[rev-vdW-DF2] ZnSiS3, sheet: mean nearest-neighbour distance = 2.311 Å, distance between the outermost atomic planes = 5.968 Å, unit-cell edge length a = 3.478 Å, average Zn-site bond length (3 nearest neighbors) = 2.204 Å
[PBE] trigonal AuLiB2C2 (space group P-3m1), fixed LiAgB2C2 cell: mean nearest-neighbour distance = 1.910 Å, average Au-site bond length (18 nearest neighbors) = 2.832 Å
[PBEsol] orthorhombic V2HfSi3 (space group Cmmm), fixed HfTi2Si3 cell: mean nearest-neighbour distance = 2.606 Å, average V-site bond length (12 nearest neighbors) = 2.733 Å
[PBEsol] hexagonal AlY2N3 (space group P63mc), fixed In2AlN3 cell: mean nearest-neighbour distance = 1.997 Å, average Y-site bond length (4 nearest neighbors) = 2.142 Å